formula & symmetry & case & functional & remark & result \\
\hline
gaseous Si(GeH3)Cl3 & - & name: trichloro(germyl)silane & G0W0@ωB97X-D3(BJ)//ωB97X-D3(BJ) & - & binding energy of occupied level 1 (counted from the highest, with levels of like energy grouped) 10.7 eV; binding energy of occupied level 2 (counted from the highest, with levels of like energy grouped) 11.9 eV; binding energy of occupied level 3 (counted from the highest, with levels of like energy grouped) 12.2 eV; binding energy of occupied level 4 (counted from the highest, with levels of like energy grouped) 12.8 eV; binding energy of occupied level 5 (counted from the highest, with levels of like energy grouped) 13.0 eV; binding energy of occupied level 6 (counted from the highest, with levels of like energy grouped) 13.9 eV \\
zinc-blende SiGe & F-43m & vacancy of Si next to interstitial H, an ordered alloy, net spin 2 μB at charge -1 and 1 μB at charge -2 & DD-r2SCAN & the spin is unsure; such values missed their lab check & relaxation energy (charge -1, from the geometry of charge -2) 0.16 eV; Huang Rhys factor (charge -1, from the geometry of charge -2) 11; effective phonon energy (charge -1, along the -1/-2 configuration coordinate) 14 meV; relaxation energy (charge -2, from the geometry of charge -1) 0.15 eV; Huang Rhys factor (charge -2, from the geometry of charge -1) 10; effective phonon energy (charge -2, along the -1/-2 configuration coordinate) 14 meV \\
theta-Al2O3 & C2/m & hafnium at the aluminum position (HfAl), on Al bonded to 6 O at 1.93 Å on average, magnetization 0 μB per cell at charge +1 and 1 μB per cell at charge 0 & DFT-r2SCAN & from an extrapolated curve; such barriers missed their lab check, and real ones can be far lower & classical capture barrier from the configuration-coordinate curves (electron capture at charge +1) 0.07 eV; Marcus capture barrier (electron capture at charge +1) 0.09 eV; Marcus capture barrier (hole capture at charge 0) 1.67 eV \\
Fe & Im-3m & decohesion at a (110) layer of interstitial hydrogen atoms, H coverage 4.55 atoms nm⁻² or 1 per 4 primitive 1×1 cells, no net cell charge, cleavage through a 1.97 Å interlayer gap & r2SCAN+rVV10 on rescaled PBEsol geometries & not checked against measurements & change in the rigid work of separation per H atom (from the pure crystal's) -0.61 eV; peak traction (in rigid separation, estimated at PBEsol's peak opening) 34.8 GPa; relative change in the peak traction (from the pure crystal's, estimated at PBEsol's peak opening) -0.5 % \\
the reaction Co(iPr-amd)2(g) + CH3OH(g) → Co(s) + 2 HiPr-amd(g) + HCHO(g) & - & HiPr-amd: N,N'-diisopropylacetamidine, iPr-amd: N,N'-diisopropylacetamidinate & ωB97M(2) with measured sublimation enthalpies & the same calculation in ωB97M-V missed its lab check & reaction enthalpy at 298 K 0.03 eV \\
Ge & - & fluorine–fluorine complex (F_{i}–F_{i}), at the measured lattice, charge 0, C2h symmetry, local vibrational mode: the highest of 4, shared by the defect's F and F & DFT-PBEsol & the cell may be too small & harmonic wavenumber (64-site cell, one k-point) 413 cm-1 \\
baddeleyite-type HfO2 & - & lutetium–lutetium complex (LuHf–LuHf), net magnetization 0 μB (q = 0), 1 μB (q = -1), metastable geometry for q = -1 & DD-r2SCAN & one charge is never the lowest (negative U); the carrier changes its orbital on the way; one vibration describes it poorly; the host also self-traps holes; from an extrapolated curve; such barriers missed their lab check, and real ones can be far lower & classical capture barrier from the configuration-coordinate curves (hole capture at charge -1) 0.80 eV; Marcus capture barrier (hole capture at charge -1) 0.26 eV \\
gaseous GaHI2 & - & name: hydridodiiodogallium & binary-encounter-Bethe (BEB) theory on G0W0 levels//ωB97X-D3(BJ) & not checked against measurements & electron-impact ionization rate coefficient (Maxwellian electrons, kT = 2 eV) 7.2e-16 m³/s; electron-impact ionization rate coefficient (Maxwellian electrons, kT = 3 eV) 5.3e-15 m³/s; electron-impact ionization rate coefficient (Maxwellian electrons, kT = 5 eV) 3e-14 m³/s; electron-impact ionization rate coefficient (Maxwellian electrons, kT = 10 eV) 1.3e-13 m³/s \\
an extra N atom in amorphous Ti35Si22N43 & - & mean over cells, no tunneling & PBEsol + harmonic transition-state theory on rescaled r2SCAN geometries and vibrations & not checked against measurements; a most stable site has a host atom moved to another place, and a lower one may have been missed; exchange with the host's own atoms wasn't searched, and may be easier; for H in metallic glasses such barriers are mostly above the measured ones; a learned potential made the glass; may be off by several orders of magnitude & log10 of the diffusivity in m²/s (25 °C) -44.4; log10 of the diffusivity in m²/s (100 °C) -36.8; log10 of the diffusivity in m²/s (400 °C) -23.3 \\
NbN(100) from a bare start, with 2.6 N per nm² substituted, each by 3 Cl & - & reaction N(surface) + 3 HCl(g) → 3 Cl(surface) + NH3(g), surface unit cell of 0.78 nm² & rev-vdW-DF2//r2SCAN+rVV10 & not checked against measurements & mean reaction energy (from zero up to this coverage) -3.19 eV; mean reaction energy (from 1.3 per nm² up to this coverage) -2.88 eV \\
hydroxyl-covered monoclinic ZrO2(-111) with a bridging OH density of 4.5 × 10¹⁴ cm⁻² & - & O atom (bonded to C, and to Zr of the surface) of intact adsorbed tBuCOOH, adsorbed at an areal density of 0.75/nm² & r2SCAN ΔSCF on r2SCAN+rVV10 geometries & its lab check passed, but had no case like this; at best metastable, as a reacted form is lower & core-level O 1s binding energy (from the vacuum level of the adsorbate-free surface, calibrated to one measured line) 537.14 eV; core-level O 1s binding-energy shift (relative to the substrate's own line) 2.48 eV; initial-state part of the O 1s shift (relative to the substrate's own line) 1.16 eV; final-state (screening) part of the O 1s shift (relative to the substrate's own line) 1.32 eV \\
amorphous In-Ga-Zn oxide (In:Ga:Zn = 1:3:6) & - & Ga atom (bonded to 4 O; 3.09 Å from the defect) at an O vacancy with one H 3.7 Å away (charge -1; as H on metal; the missing O was bonded to 1 Ga and 3 Zn; the metals nearest to the vacant site are Ga at 1.3 Å, Ga at 1.7 Å, Zn at 2.3 Å, Zn at 3.3 Å and Zn at 3.4 Å) & HSE06 on r2SCAN geometries & such values missed their lab check; a learned potential made the glass; metals trap two of the electrons, and in HSE06 such forms are almost never as stable as charge +1 & quadrupole coupling C_Q of ⁷¹Ga -20.4 MHz \\
O vacancy with added NH near the a-ZrO2/a-Al2O3 interface & - & z = 0.1 Å into amorphous Al2O3, with z = 0 at interface 1 & TASK & one site in one model; one charge is only metastable; the same calculation in HSE06 missed its lab check & transition level above valence band of amorphous ZrO2 (+1/0) -0.01 eV \\
protolysis CuI + HN(CH3)2 → Cu(N(CH3)2) + HI (gas phase) & - & - & ωB97X-D3(BJ) & - & reaction entropy at 298 K and 1 bar -3.9 J/(mol K); zero-point contribution to the reaction enthalpy -18.7 kJ/mol \\
polar Pca2_1 HfO2(001) slab between the (110) faces of two rhodium electrodes shorted together & - & 8 cation planes thick, fcc Rh strained to fit the film, abrupt single-domain model, polarization counted from cubic fluorite, polarized from bottom to top, with one O moved from the film's outermost layer into the electrode at the top interface, one per 79 Å², neutral cell, planes counted from the interface that the polarization points away from & r2SCAN+rVV10 & not checked against measurements & mean cation Bader charge in cation plane 7 2.65 e; mean cation Bader charge in cation plane 8 2.37 e \\
rhombohedral LaAlO3 & R-3c & Hf on Al's site next to a vacancy of Al, charge -2, atom: Hf with 6 O at 1.96 to 2.03 Å, part of the defect & HSE06 ΔSCF on r2SCAN geometries & such values missed their lab check, which had only other elements; the frozen core may make Hf's shifts 10 to 20% too large & core-level Hf 4f binding-energy shift (relative to Hf on Al's site at charge +1) -0.55 eV \\
the aqueous cleavage of the Ti-N bond of Ti(OH)3-NHTi(OH)3 (a cluster model of the oxidised surface of a nitride of Ti) by Cl⁻ & - & 3 further explicit waters, etchant at 1 mol/L, a path on which the metal first binds the new group & ωB97M-V/SMD//B3LYP-D4 & this method missed its lab check; includes the metal's uptake of water; the metal may hold too few waters; forms with a further bridge, which can be much lower, were left out & Gibbs energy of the reactant complex relative to the separated reactants (25 °C) -25.0 kJ/mol; Gibbs energy of the first transition state relative to the separated reactants (Ti-Cl forms, 25 °C) -1.1 kJ/mol; Gibbs energy of the intermediate relative to the separated reactants (with the bond whole and a new group other than water on the metal, 25 °C) -19.4 kJ/mol; Gibbs energy of the second transition state relative to the separated reactants (Ti-N breaks, 25 °C) 7.9 kJ/mol; Gibbs energy of the product complex relative to the separated reactants (25 °C) -75.8 kJ/mol \\
thermal ALD of NiAl on Al/Ni-terminated NiAl(110) from Ni(tmeda)Cl2, then AlH(CH3)2 & - & doses: 10 Pa for 2 s then 100 Pa for 10 s, with 5 s purges, tmeda: tetramethylethylenediamine & a mean-field microkinetic model on optB88-vdW//rev-vdW-DF2 (worse than guessing on published processes) & this model missed its lab check; the model has no sink for the precursor's carbon, so any that stays limits growth; saturation is unsure, as dense layers rebuild the surface; the cycles deposit an excess of the co-reactant's metal, with solid AlN favoured; the co-reactant alone keeps depositing its own metal & net Ni growth per cycle (300 °C) 0.030 atoms/nm² \\
gas-phase reaction TaCl4F + HF → TaCl3F2 + HCl & - & - & ωB97M-V//ωB97X-D3(BJ) & this method missed its lab check on activation energies & activation enthalpy at 298 K (from separated reactants, singlet path) -10.5 kJ/mol \\
Mo(N(CH3)2)4* → Mo(N(CH3)2)3* + N(CH3)2* on Si-precovered Mo(110) (11.4 Si nm⁻²) & - & 1.75 nm² surface supercell & optB88-vdW//rev-vdW-DF2 & the same calculation in rev-vdW-DF2 missed its lab check on clean surfaces' barriers; the surface itself rearranges; DFT didn't follow the whole path; it binds differently on the clean surface & energy of the transition state less that on the clean surface, both relative to the gas 2.64 eV \\
CuAl2 & I4/mcm & Ag randomly substituted for Al, 9% of Al sites, equivalent to 6.2 per 100 total lattice sites & DFT-PBEsol & - & typical distance from Ag to the nearest Ag 3.68 Å; typical distance from Ag to the nearest Cu 2.66 Å; typical distance from Ag to the nearest Al 2.65 Å; typical distance from Cu to the nearest Cu 2.37 Å; typical distance from Cu to the nearest Al 2.53 Å; typical distance from Al to the nearest Al 2.72 Å \\
bare amorphous InGaZnO4 & - & reaction SiH(NMe2)3 → SiH(NMe2)2* + NMe2* (dissociative adsorption), 1.16 nm² cell & RPBE//r2SCAN+rVV10 & not checked against measurements; includes a rearrangement of the surface; one patch of a glass that a learned potential made & adsorption energy before reaction (negative if bound) -0.45 eV \\
tungstenite (WS2) & P63/mmc & nitrogen–vacancy complex (NS–VW), 2H polytype, at the measured lattice, charge 0, Cs symmetry, local vibrational mode: the 2nd highest of 2 & DFT-r2SCAN & - & share of the mode's kinetic energy (on the defect's N) 0.86; share of the mode's kinetic energy (on an S 1.81 Å from the defect's N) 0.04; share of the mode's kinetic energy (on a W 2.05 Å from the defect's N) 0.03; share of the mode's kinetic energy (on a W 2.02 Å from the defect's N) 0.02; angle of the motion from the c axis (for the defect's N) 89 degrees \\
clean rutile GeO2(110) surface & - & etch step *OH + *OH → *O + H2O(g) (H2O forming from OH and a neighbouring OH; once the site has reacted with 2 HCl), 1.07 nm² supercell & r2SCAN+rVV10 & not checked against measurements; other bonds change too; sensitive to the slab's thickness; the initial surface may have a lower form & reaction energy (to the separated products, at the best site found) 2.35 eV \\